First-principles data

amorphous InGaZnO4 cooled from the melt at 270 K/ps, In atom (bonded to 5 O and 1 H; to 5 O without the defect; 1.94 Å from the defect) at interstitial H (charge -1; as H on metal; nearest metals Zn at 1.7 Å, In at 1.9 Å, Ga at 2.9 Å, In at 3.1 Å and Ga at 3.5 Å)
functional: HSE06 on r²SCAN geometries
remark: such values missed their lab check, which had only other elements; a learned potential made the glass; usually not the lowest form at this charge; includes a lasting rearrangement of the glass
quadrupole coupling C_Q of ¹¹⁵In: 121 MHz